| compound | space group | system | functional | remark | mean density of states in a window of roughly ±0.4 eV centred on E_F [states/eV per atom] |
|---|---|---|---|---|---|
| AuCu3Mg2 | R-3m | -0.75% in-plane biaxial strain, (0001)-oriented (pseudocubic {111}) | DFT (PBE) | - | 0.385 |
| AuCu4Y | F-43m | - | DFT (PBE) | - | 0.489 |
| Mo3NbS8 | P-6m2 | P_{S} center (site 4 of 4), dopant: P, 4.17% | r²SCAN+D3(BJ)-ATM | doubtful | 0.261 |
| HfSiTe | P4/nmm | neutral V_{Hf} center, 24-atom host supercell | r²SCAN+rVV10 | - | 0.345 |
| C3Hf2Ta | P-3m1 | neutral V_{C} center (next to 6 Hf), 24-atom host supercell | DFT (PBEsol) | - | 0.236 |
| CNZr2 | P4/mmm | - | WC | - | 0.256 |
| Hf3NbS8 | P2/m | neutral V_{Hf} center (site 1 of 3), 24-atom host supercell | r²SCAN+rVV10 | - | 0.522 |
| Ga2NP | P3m1 | Se_{P} center, site fraction 1/9 | DFT (PBEsol) | doubtful | 0.077 |
| CHfNZr | R-3m | - | AM05 | - | 0.232 |
| TaMoN2 | Pmm2 | - | DFT (PBE) | - | 0.399 |
| HfS2Te2W | P3m1 | - | DFT (r2SCAN) | - | 0.369 |
| Mo3N4V | P-3m1 | - | DFT (PBEsol) | - | 0.433 |